Simulation summary

We ran ωB97M-V/C-PCM//B3LYP-D4 on the hydrolysis of the Ge-Ge bond in Ge(GeH3)(OH)2-GeH3 (a cluster model of germanium) in aqueous solution (associative reaction in pure water with 4 more waters included explicitly) (remark: this method missed its lab check; in ωB97M-V/SMD it lies below a neighboring minimum, so is no barrier from that side) and found that its free energy of TS1 with respect to the isolated reactants at 25 °C (Ge–O formation with 2 H transfers) is 95.1 kJ/mol, its ΔG(separated reactants → TS2) for Ge–Ge bond cleavage at 25 °C is 130.3 kJ/mol and its relative Gibbs energy of the third transition state (hydrogen transfer, 25 °C, separated reactants = 0) is 135.3 kJ/mol.
We ran LC-ωPBE-D3(BJ)/SMD//B3LYP-D4 on hydrolytic cleavage of the indium–antimony bond of the InSb model compound In(OH)2(H2O)-SbH2 by H2O in an aqueous medium (hydrolysis in pure water, 3 additional explicit water molecules) (remark: this method missed its lab check; includes the metal's uptake of water; the metal may hold too few waters) and found that its Gibbs energy of the first transition state relative to the separated reactants (2 In-O bonds form and In-Sb breaks, 25 °C) is 113.0 kJ/mol, its relative Gibbs energy of the intermediate with respect to the separated reactants, with the bond broken and no new group other than water on the metal, at 25 °C is 93.3 kJ/mol, its G(TS2) − G(separated reactants) for H transfer at 25 °C is 113.1 kJ/mol and its relative Gibbs energy of the post-reaction complex (25 °C, separated reactants as zero) is 47.2 kJ/mol.
When the Si-Si bond-breaking attack of OH⁻(aq) on the SiF3-SiH2SiH3 cluster model of silicon (3 extra explicit H2O, [etchant] = 1 M, associative pathway) is calculated with LC-ωPBE-D3(BJ)/SMD//B3LYP-D4 (remark: this method missed its lab check; no saddle was found, so a constrained structure stands in for it), the G(TS1) − G(separated reactants) for Si–O formation at 25 °C is 49.1 kJ/mol.
We ran LC-ωPBE-D3(BJ)/SMD//B3LYP-D4 on HF-induced Si-Cl cleavage in Si(SiH3)3-Cl (halogen-etched Si cluster model, aqueous) (6 extra explicit H2O, [etchant] = 1 M, associative pathway) (remark: this method missed its lab check; no saddle was found, so a constrained structure stands in for it) and found that its G(TS1) − G(separated reactants) for Si–F formation at 25 °C is 32.0 kJ/mol and its Gibbs energy at 25 °C of the second transition state, where the silicon–chlorine bond breaks, referenced to infinitely separated reactants is 12.2 kJ/mol.
When the Ge(GeH3)(OH)2-GeH3 + H2SO5 reaction in water (Ge–Ge bond oxidation, Ge cluster model) (multi-step oxidation pathway, 3 extra explicit waters, 1 mol L⁻¹ pre-associated etchant) is calculated with ωB97M-V/SMD//B3LYP-D4 (remark: this method missed its lab check; no saddle was found, so a constrained structure stands in for it), the relative Gibbs energy of TS1 (Ge-O bond forming and H transfer, 25 °C, separated reactants taken as zero) is 49.4 kJ/mol.
When the oxidative attack of H2O2 on the Ga–P bond of the Ga(OH)2(H2O)–PH2 cluster model of GaP in water (reactants plus 3 explicit H2O, etchant conc. 1 M, multistep oxidative route) is calculated with ωB97M-V/SMD//B3LYP-D4 (remark: this method missed its lab check; includes the metal's uptake of water; the metal may hold too few waters), the free energy of TS1 with respect to the isolated reactants at 25 °C (Ga–O formation with 2 H transfers) is 41.2 kJ/mol, the Gibbs free energy of the first intermediate (bond intact, new non-water ligand on the metal) relative to the separated reactants at 25 °C is 3.3 kJ/mol, the G(TS2) − G(separated reactants) for H transfer at 25 °C is 72.7 kJ/mol and the relative Gibbs energy ΔG of INT2 (bond uncleaved, incoming non-water group bound to the metal, 25 °C, separated reactants as zero) is 20.4 kJ/mol.
We ran PBE0-D3(BJ)/SMD//B3LYP-D4 on the aqueous cleavage of the Ge-O bond of Ge(GeH3)3-OH (a cluster model of germanium) by OH⁻ (3 extra explicit H2O, [etchant] = 1 M, associative pathway) (remark: this method missed its lab check; no saddle was found, so a constrained structure stands in for it) and found that its G(TS1) − G(separated reactants) for Ge–O formation at 25 °C is 40.2 kJ/mol.
When the aqueous oxidation of the Ge-Ge bond of GeH-Ge at a corner of a ten-atom cage cut from germanium and capped with H, as on a (111) face (a cluster model of germanium) by HO2⁻ (reactants plus 3 explicit H2O, etchant conc. 1 M, multistep oxidative route) is calculated with ωB97M-V/SMD//B3LYP-D4 (remark: this method missed its lab check; no saddle was found, so a constrained structure stands in for it; in ωB97M-V/SMD it lies below a neighboring minimum, so is no barrier from that side), the G(TS1) − G(separated reactants) for Ge–O formation at 25 °C is 102.3 kJ/mol.